Formula & Space group & System & Functional & Remark & Grain-interior phonon thermal conductivity parallel to a at 100 nm grain size [W m-1 K-1] & κ$_L$ along b in a single 100 nm grain [W m-1 K-1] & Phonon thermal conductivity in the c direction inside one 100 nm grain [W m-1 K-1] \\
\hline
Ca$_2$ZnAs$_2$ & Cmc2$_1$, No. 36 & at T = 600 K & r²SCAN & - & 1.5 & 0.79 & 1.1 \\
GaGeMoO$_6$ & P4$_2$nm, No. 102 & at T = 300 K & r2SCAN+U & - & 10 & 10 & 11 \\
RbAg$_2$FeV$_2$O$_8$ & P$\bar{3}$, No. 147 & at T = 300 K & r2SCAN+U & - & 1.5 & 1.5 & 1.0 \\
AuGeSiP$_3$ & Cm, No. 8 & at T = 600 K & r²SCAN & metallic, and in good metals electrons carry most of the heat; the lattice part leaves out scattering by electrons, so may be too high & 1.1 & 3.6 & 1.1 \\
V$_4$O$_7$F$_5$ & P1, No. 1 & at T = 300 K & r2SCAN+U & - & 3.0 & 3.4 & 2.5 \\
Hf$_3$O$_3$N$_2$ & Cm, No. 8 & at T = 600 K & r²SCAN & - & 3.1 & 5.0 & 4.9 \\
Ba$_2$Co$_2$ClF$_7$ & P2$_1$/m, No. 11 & at T = 300 K & r2SCAN+U & - & 0.81 & 1.4 & 0.94 \\
Gd$_2$Pd$_2$O$_5$ & P4$_2$/m, No. 84 & at T = 600 K & r²SCAN & - & 2.1 & 2.1 & 3.3 \\
BaPdMoO$_6$ & P312, No. 149 & at T = 300 K & r²SCAN & - & 3.3 & 3.3 & 1.7 \\
Ca$_6$Sn$_2$Ge & P$\bar{6}$2m, No. 189 & at T = 600 K & r²SCAN & - & 0.64 & 0.64 & 0.69 \\
Al$_2$BiP & I$\bar{4}$2d, No. 122 & at T = 600 K & r2SCAN+rVV10 & - & 3.4 & 3.4 & 3.1 \\
Ca2Sc2Si2O & I4/mmm & at 300 K & r²SCAN & metallic, and in good metals electrons carry most of the heat; the lattice part leaves out scattering by electrons, so may be too high & 6.6 & 6.6 & 2.3 \\
monoclinic Lu2O3 & C2/m & at 600 K & r²SCAN & - & 1.9 & 2.6 & 1.9 \\
La$_2$Te$_4$O$_{11}$ & C2/c, No. 15 & at T = 600 K & r²SCAN & - & 1.3 & 0.92 & 0.98 \\
AlVAsO$_6$ & P4$_2$nm, No. 102 & at T = 300 K & r2SCAN+U & - & 13 & 13 & 14 \\
BaZnB$_2$O$_5$ & C2, No. 5 & at T = 300 K & r²SCAN & - & 3.1 & 2.0 & 1.5 \\